First-principles data

| formula | symmetry | system | method | remark | result |
|---|---|---|---|---|---|
| Mo2Ru3Ni3 | P-6m2 | - | DFT (LDA) | doubtful: it includes the strain energy of another functional's geometry | formation energy -0.05 eV/atom |
| Ba2Mg4CoPt | Pm | - | MACE-MPA-0 (machine-learned potential) | - | transverse elastic wave velocity in the polycrystal 2.142 km/s; elastic Debye temperature θD 236.0 K |
| CuIn4AlO8 | F-43m | - | MACE-MPA-0 (machine-learned potential) | - | cell volume per atom 12.9 Å3/atom |
| Be6CdHgSe8 | F-43m | - | DFT-r2SCAN | - | formation energy -0.74 eV/atom |
| Sr4SiGeO8 | Cmmm | - | MACE-MPA-0 (machine-learned potential) | - | formation energy -2.76 eV/atom |
| ScZr4In | Cmmm | - | DFT-PBEsol | - | formation energy -0.19 eV/atom |
| Ti5Mo | Amm2 | - | vdW-DF-C09 | - | density of states within about 0.2 eV of the Fermi energy 1.516 states/eV per atom |
| RbYbBr3 | Pm-3m | - | DFT-HSE06 | - | D_calc 4.563 g/cm³; average nearest-neighbor distance ⟨dNN⟩ 3.064 Å; a-axis length 5.660 Å; mean Rb-site bond distance (CN = 12) 4.002 Å |
| thallium manganese fluoride (TlMnF3) | Pm-3m | - | mBJ | - | me* 0.54 m0 |
| Cu2CdHfSe2Te2 | Fmm2 | - | PET-MAD-S 1.6 (machine-learned potential) | - | bulk modulus 56 GPa |
| Ru2AgCu4 | R3m | - | DFT-r2SCAN | - | cell volume per atom 13.1 Å3/atom |
| Ag2CdSiSe3Te | Cm | at 1 GPa | DFT-PBEsol | - | cell volume per atom 25.8 Å3/atom |
| Sb7O5F11 | C2 | - | GW (G0W0 from HSE06) | - | theoretical VBM–CBM gap 5.82 eV |
| BaCaCd4As4 | Cmmm | - | AK13 | - | hole effective mass (harmonic mean over directions) 0.158 m0; median optical transition energy 3.363 eV |
| MnAg3 | P4/mmm | +1.2% shear strain between [110] and [001] | PBEsol+DMFT | - | long-time d-shell moment in the paramagnet (maximum over sites) 3.850 μB; maximum instantaneous local moment of a d shell 3.908 μB |
| SiC2N4 | Pn-3m | +3% biaxial strain in the (001) plane, other dimensions held | vdW-DF2 | - | energy difference ΔE with respect to the unstrained lattice 22.97 meV/atom; mean in-plane stress σ∥ (positive = tensile) 5.547 GPa |
| Ag5Te2Cl | C2/m | on the lattice of Ag5Se2Cl | mTASK | - | me* 0.25 m0 |
| MoZrTiSe6 | Cm | - | r2SCAN+rVV10 | - | cell volume per atom 22.3 Å3/atom |
| Hg4S2SeTe | P-4m2 | - | DFT-PBEsol | - | cell volume per atom 28.6 Å3/atom |
| Rb2K2CdP2 | R-3m | - | DFT-PBEsol | - | a-axis length 5.808 Å; c-axis length 26.69 Å; D_calc 2.705 g/cm³; average nearest-neighbor distance ⟨dNN⟩ 2.916 Å |
| HgGa6Al | P4/mmm | at 10 GPa | DFT-HSE06 | doubtful | density of states within about 0.2 eV of the Fermi energy 0.307 states/eV per atom |
| Co3AgCu3 | I4mm | - | EAM (force field) | - | lowest zone-centre optic mode frequency (negative when imaginary) 61.07 cm^-1 |
| LaIrCu | Imma | - | DFT-HSE06 | without LO-TO splitting | maximum zone-center phonon frequency (no LO-TO splitting) 244 cm^-1 |
| Ti3ZrC3 | Cmcm | - | HISS | - | density of states within about 0.4 eV of the Fermi energy 0.312 states/eV per atom |